First-principles data

HgAl4O7 in C2/c, (31-1) surface
functional: r2SCAN
remark: perhaps lowered by a distortion
γ_surf: 1.2 J/m²

Hf3N4 in Pnma
functional: PBEsol
E_form: -1.7 eV atom⁻¹

Ba5Sb2O2 in No. 38
functional: r2SCAN
volume: 34 Å³/atom

Bi26ThTe11Se8S3 in R3, (0001) surface
functional: r2SCAN
H2O adsorption energy ΔE_ads in the molecular state from r2SCAN: -0.65 eV

ordered Ga1.125Al0.875O3 in No. 146
functional: HSE06
theoretical energy gap: 5.8 eV

intermetallic Ni3CuAl4 in No. 229, (110) slab, spin-restricted
functional: r2SCAN
γ_surf: 1.6 J/m²

MgInAlP2Se in No. 7
functional: HSE06
theoretical energy gap: 2.6 eV

lithium nickel iridium silicide LiNiIrSi in No. 216
functional: r2SCAN
net magnetization: 0.0 μB per atom

Tl2WO4 in C2
functional: r2SCAN+rVV10
volume: 19 Å³/atom

intermetallic LiNiAu6 in No. 47
functional: r2SCAN
E_form: -0.1 eV atom⁻¹

Rh3In6Te in Fmm2, (100) surface
functional: r2SCAN
workfunction: 4.2 eV

Bi2Hg3OF10 in No. 1
functional: G0W0@r2SCAN (with r2SCAN's spin-orbit coupling added)
theoretical Eg^dir (G0W0+SOC): 4.93 eV
theoretical difference between the direct and fundamental band gaps (G0W0+SOC): 0.05 eV